Calculated properties

Compound & Symmetry & Functional & Average volume per atom [Å³/atom] \\
\hline
MgLaCd2 & Fm-3m & MS-B86bl & 25.6 \\
ZrZnAg & I4mm & PET-OMAD-S (machine-learned potential) & 17.2 \\